Calculated properties

* monoclinic Ga$_{2}$Ca$_{2}$GeO$_{7}$ (P2$_{1}$), free holes: HSE06 with spin–orbit coupling (remark: The holes are so heavy that they may hop rather than move in bands, which the calculation assumes) S at carrier concentration 1e+18 cm⁻³ and T = 300 K 695 μV K⁻¹, S at carrier concentration 1e+19 cm⁻³ and T = 300 K 496 μV K⁻¹, S at carrier concentration 1e+20 cm⁻³ and T = 300 K 300 μV K⁻¹, S at carrier concentration 1e+21 cm⁻³ and T = 300 K 121 μV K⁻¹
* Cu3NbTe2S2 (Cmm2): DFT (r2SCAN) (remark: without LO-TO splitting) highest-frequency Γ mode without LO–TO splitting 418 cm⁻¹